First-principles data

Formula  Space group  Case  Functional  ΔE_f [eV/atom]
TiNb2O4  P-1, #2  -  r2SCAN meta-GGA  -2.69
AlB8  P-1, #2  no spin  r2SCAN meta-GGA  0.01
BaSr2Mn4Cd2As4  I4/mmm, #139  -  r2SCAN meta-GGA  -0.79
CdCr2SeS3  Imm2  -  r2SCAN meta-GGA  -0.96
Ag2HgZnCl4  I-42m, #121  -  r2SCAN meta-GGA  -0.74
Mn2VO4  I41/amd  -  r²SCAN+U  -2.18
tetragonal TlInSe2  I4/mcm  -  r²SCAN+rVV10  -0.67
MgBe8C3N2  I-4m2, #119  -  r2SCAN meta-GGA  -0.59
Ge3WN4  P6_3, #173  -  r2SCAN meta-GGA  0.07
PtAu2ZrO5  Pm  -  r2SCAN meta-GGA  -1.31
Tl2TeO6  P2_12_12_1, #19  -  r²SCAN+rVV10  -1.01
PdOsS3  Pca21  -  r²SCAN+rVV10  -0.42